DFT results

When TaWN (space group No. 129) is calculated with GGA-PBEsol, the resistivity ρ at 300 K is 12.2 μΩ-cm.

When IrRh2Pt (space group No. 139) is calculated with GGA-PBEsol, the resistivity ρ at 300 K is 6.8 μΩ-cm.

When PtIrNi2Si2 (space group No. 156) is calculated with r²SCAN, the resistivity ρ at 300 K is 11.5 μΩ-cm.

We ran GGA-PBEsol on SrZn2AlSi (space group No. 44) (on the lattice of CaZn2AlSi) and found that its resistivity ρ at 300 K is 11.3 μΩ-cm.

We ran r²SCAN on Cu2Rh3Al5 (space group No. 123) and found that its resistivity ρ at 300 K is 8.3 μΩ-cm.

We ran GGA-PBEsol on TiAu5 (space group P-62m) (on the lattice of ScAu5) and found that its resistivity ρ at 300 K is 31.0 μΩ-cm.

When YScAsTe (space group No. 160) is calculated with r²SCAN, the resistivity ρ at 300 K is 47.1 μΩ-cm.

When Ta2WReP4 (space group No. 187) is calculated with r²SCAN, the resistivity ρ at 300 K is 28.2 μΩ-cm.